DFT results

amorphous Fe45Co28Zr12B15
functional: r2SCAN
remark: a learned potential made the glass
density: 7.568 g cm⁻³
mean coordination: 12.2
avg. bond length: 2.563 Å
formation energy per atom: -0.0365 eV atom⁻¹

amorphous Ge32P12Te18S38
functional: r2SCAN+rVV10
remark: a learned potential made the glass
density: 3.762 g cm⁻³
Young's modulus (Y): 25.1 GPa
mean coordination: 2.76
avg. bond length: 2.373 Å
formation energy per atom: -0.102 eV atom⁻¹

amorphous Si30N38H32 (at.%, mass density 2.522 g cm⁻³)
functional: r2SCAN
remark: a learned potential made the glass
ε_s: 7.40

amorphous Ge11Se89
functional: r2SCAN
remark: a learned potential made the glass
ε_s: 7.35

amorphous Si0.8Zr0.09B0.06Ca0.05O0.349N1.047
functional: r2SCAN+rVV10
remark: a learned potential made the glass
density: 3.103 g cm⁻³
Young's modulus (Y): 179 GPa
average coordination number of the cations: 4.19
avg. bond length: 1.823 Å
formation energy per atom: -1.55 eV atom⁻¹

amorphous 69ZnO·20WO3·11GeO2
functional: r2SCAN
remark: a learned potential made the glass
ε_s: 11.8

amorphous 75.1ZnO·19WO3·5.8In2O3
functional: r2SCAN
remark: a learned potential made the glass
ε_s: 14.3

amorphous Si80La20 oxide
functional: r2SCAN with HSE06's shift
remark: a learned potential made the glass
refractive index at 633 nm: 1.591

amorphous B30C60H10 (at.%, mass density 1.807 g cm⁻³)
functional: r2SCAN+rVV10
remark: a learned potential made the glass
Young's modulus (Y): 151 GPa
mean coordination: 3.33
avg. bond length: 1.535 Å
formation energy per atom: 0.384 eV atom⁻¹
hydrostatic pressure P: -1.1 GPa

amorphous Sn7As50Te43
functional: r2SCAN with HSE06's shift
remark: a learned potential made the glass; this method failed a lab check: Tauc gap, between like materials
calculated E_g (Tauc): 0.568 eV

amorphous As5Te44Se5S46
functional: r2SCAN+rVV10
remark: a learned potential made the glass
density: 4.214 g cm⁻³
Young's modulus (Y): 15.5 GPa
mean coordination: 2.17
avg. bond length: 2.479 Å
formation energy per atom: 0.112 eV atom⁻¹

amorphous Si60C40 (at.%, mass density 2.266 g cm⁻³)
functional: r2SCAN+rVV10
remark: a learned potential made the glass
Young's modulus (Y): 144 GPa
avg. bond length: 2.016 Å
formation energy per atom: 0.337 eV atom⁻¹
hydrostatic pressure P: -7.8 GPa

amorphous As23Se39S38
functional: r2SCAN with HSE06's shift
remark: a learned potential made the glass
refractive index at 1550 nm: 2.506

amorphous Ge5Se35S60
functional: r2SCAN
remark: a learned potential made the glass
ε_s: 5.59

amorphous Ge50Si11Sn9S30
functional: r2SCAN with HSE06's shift
remark: a learned potential made the glass
refractive index at 1550 nm: 4.009

amorphous Ge29Si21Te42Se8
functional: r2SCAN
remark: a learned potential made the glass
ε_s: 16.2

amorphous Si38C27H35 (at.%, mass density 2.361 g cm⁻³)
functional: r2SCAN
remark: a learned potential made the glass
ε_s: 9.39

amorphous Si30B42N21H7 (at.%, mass density 2.657 g cm⁻³)
functional: r2SCAN+rVV10
remark: a learned potential made the glass
Young's modulus (Y): 225 GPa
mean coordination: 4.38
avg. bond length: 1.853 Å
formation energy per atom: -0.168 eV atom⁻¹
hydrostatic pressure P: 4.3 GPa

amorphous Si31As19Te13Se37
functional: r2SCAN
remark: a learned potential made the glass
ε_s: 8.15

amorphous (In2O3)0.59(ZnO)0.291(Ga2O3)0.12
functional: r2SCAN with HSE06's shift
remark: a learned potential made the glass
refractive index at 633 nm: 2.113

amorphous Hf43La39Ti18 oxide
functional: r2SCAN+rVV10
remark: a learned potential made the glass
density: 7.215 g cm⁻³
Young's modulus (Y): 107 GPa
average coordination number of the cations: 6.47
avg. bond length: 2.253 Å
formation energy per atom: -3.71 eV atom⁻¹

amorphous B25C65H10 (at.%, mass density 2.823 g cm⁻³)
functional: r2SCAN with HSE06's shift
remark: a learned potential made the glass; this method failed a lab check: refractive index
refractive index at 633 nm: 3.241

amorphous Fe68Co22B10
functional: r2SCAN
remark: a learned potential made the glass
density: 7.733 g cm⁻³
mean coordination: 12.5
avg. bond length: 2.520 Å
formation energy per atom: 0.0599 eV atom⁻¹

amorphous Ge34Sb19Te47
functional: r2SCAN with HSE06's shift
remark: a learned potential made the glass
refractive index at 1550 nm: 4.975